First-principles data

Cs₁₆Li₁₆Co₇BO₃₂ (P1) by r2SCAN+U → volume per atom 16 Å³/atom
La3MnSi5 (Imma) by r²SCAN → net spin moment 0.0 μB per atom
CuAg₅Zn₄Ga₂ (Pmm2) by r²SCAN → volume per atom 16 Å³/atom
(0001) CoRuPd surface (R3̄m) by r²SCAN (remark: on (0001), next to Pd) → activation barrier E_a for dissociative adsorption of H₂O(g) calculated with the r2SCAN functional 1.10 eV, kinetic barrier to dissociation of surface-bound H₂O with the r2SCAN meta-GGA 1.40 eV, energy of the H₂O dissociation transition state with the r2SCAN functional 1.10 eV, energy of dissociatively adsorbed H₂O with adjacent fragments, using the r²SCAN functional 0.44 eV
Cu2CdSiSe2S2 (C2) by r2SCAN+rVV10 → elastic shear modulus 28 GPa, E 75 GPa
FeZr₃Ru₂Te₃ (Imm2) by r2SCAN+rVV10 → compression modulus 153 GPa
Ca₄V₂O₉ (P2₁/m) by r2SCAN+U → heat of formation -3.0 eV per atom
Mn₂Fe₂Rh₅Hg₃ (P4/mmm) by r²SCAN → elastic shear modulus 63 GPa, E 165 GPa
ordered W₀.₇₅Mo₀.₂₅ (Cmcm) by r²SCAN → elastic shear modulus 152 GPa, E 393 GPa
(011̄1) Sr₂SF₂ surface (P3̄m1) by DD-RSH-CAM, as a correction to r2SCAN+rVV10 → depth of the valence band maximum below the vacuum level from DD-RSH-CAM 6.26 eV, DD-RSH-CAM electron affinity 0.06 eV
spinel CdSc₂Se₄ by HSE → calculated bandgap 1.4 eV
Cd4(OH)ICl2F4 (R-3m) by HSE06+D3 → net spin moment 0.0 μB per atom
MoGa2 (P6222) by HSE → volume per atom 15 Å³/atom
ordered Cd₀.₂₅Zn₀.₇₅O (I4̄2m) by DD-r2SCANH with spin-orbit coupling → offset of the lowest direct gap above the band gap computed with DD-r²SCANH 0.00 eV
Hf2MnIr (Fm-3m) by r²SCAN → net spin moment 0.0 μB per atom
(111̄) AlMo₃Si₂ON₈H₃ surface (Cm) by r2SCAN+D4 (remark: may be polar) → surface formation energy 2.6 J m⁻²
Mg₂RuCl₆ (C2/m) by r2SCAN+rVV10 → volume per atom 21 Å³/atom
Au2GaAlO4 (P-3m1), (10-10) surface by r²SCAN → ionization energy 4.9 eV
MgTa₂O₆ (P4₂/mnm), Heᵢ by r²SCAN → net cell magnetic moment change ΔM for one added He atom 0.00 μB
MgInO(PO₄) (Pnma) by r2SCAN+rVV10 → compression modulus 126 GPa
TiNb₂WO₁₀ (P2₁/m) by rev-vdW-DF2 → theoretical density 5.00 g/cm3, energy above the convex hull of competing phases 44 meV atom⁻¹
ZrAl (P4/mmm) by r²SCAN → calculated bandgap 0.0 eV [experiment: ZrAl (Cmcm): band gap = 0 eV (metallic, no gap)]
TaMnIr₂ (P4/mmm) by r²SCAN → volume per atom 15 Å³/atom
(100) Zn₇Be₂₄GeTe₃₂ surface (Cm) by r²SCAN → surface formation energy 0.3 J m⁻²
La2Co7 (R-3m) by r²SCAN → volume per atom 15 Å³/atom
(101̄1) NdAl₃C₃ surface (P6₃/mmc) by r²SCAN → surface formation energy 1.7 J m⁻²
Co₃FeNb₂O₉ (P3̄) by r2SCAN+rVV10 → compression modulus 184 GPa
BiO(AsO4) (C2/c) by r2SCAN+rVV10 → heat of formation -1.1 eV per atom
(112̄0) LuSc₂WRu₄ surface (R3̄m) by r²SCAN → electron work function 4.1 eV
SrZnSn₂O₆ (P4₂/nmc) by HSE → calculated bandgap 3.1 eV
KY₂CuS₄ (Cmcm) by r²SCAN → theoretical density 3.73 g/cm3, energy above the convex hull of competing phases -23 meV atom⁻¹, cohesive energy 5.03 eV per atom
Ta2IrAl3 (P4/mmm) by r²SCAN → net spin moment 0.0 μB per atom